Formula  Space group  Functional  Magnetic moment per atom [μB per atom]
In1 Mg3 Sb3  P2/m, monoclinic  r2SCAN  0.00
Br2 Cl1 Y2  C2/m, monoclinic  HSE06+D3  0.00
ThSc2W2Al18  Fd-3m  r2SCAN  0.00
cubic perovskite KPaO3  -  r²SCAN+rVV10  0.00
Ca3 Hg4 Po1  R-3m, rhombohedral  r2SCAN  0.00
Cs2K4WO6  P-3m1  r2SCAN  0.00
K3 Lu1 O8 P2  P-3m1, trigonal  r2SCAN  0.00
In1 Nb1 Ti2  Fm-3m, cubic  r²SCAN+rVV10  0.00